DFT results

r²SCAN+rVV10 run on freestanding Hf0.5Zr0.5O2 membrane with (101) faces and 4 cation layers, derived from the polar oIII polymorph (Pca2_1), polar axis c, Hf and Zr in alternate planes, 1×2 cell, with 1 × (O²⁻ added on the positive face and O²⁻ taken off on the negative face) per 74 Å² cell (remark: not checked against measurements; it may have no barrier to the lower form; only metastable) finished: surface energy (mean of both faces) = 2.04 J/m², energy relative to the bulk monoclinic (P21/c) phase = 1209.7 meV per cation, energy change from the bare film (per pair of charges put on the faces, negative if favorable) = -0.313 eV, energy above the lowest structure found for this film = 27 meV per cation, vacuum level at the polarization's positive face minus that at its negative face = 0.17 eV, change in ionisation energy from the bare film (from the bulk band edge, mean of both faces) = 0.24 eV
r²SCAN on r²SCAN+rVV10 geometries run on a free-standing (-101) film of 8 cation layers cut from monoclinic (P21/c) ZrO2, with 3 × (O replaced by NH) on each face per 35 Å² cell (remark: not checked against measurements) finished: surface energy (mean of both faces, relative to the crystal and free NH3 and H2O at 0 K) = 2.85 J/m², energy relative to the bulk monoclinic (P21/c) phase and free NH3 and H2O at 0 K = 787.2 meV per cation, energy change from the bare film (per O replaced by NH, taking up NH3 and giving off H2O, negative if favorable) = 1.020 eV
r²SCAN+rVV10 run on unsupported (100) nanosheet comprising 12 cationic layers of antipolar Pbca-HfO2, indexed on a 10.0 × 5.2 × 5.0 Å cell, bare (remark: not checked against measurements) finished: surface energy (mean of both faces) = 2.37 J/m², energy relative to the bulk monoclinic (P21/c) phase = 348.3 meV per cation, energy of the crystal that it was cut from relative to the bulk monoclinic (P21/c) phase = 24.0 meV per cation, magnitude of the difference between its faces' vacuum levels = 0.00 eV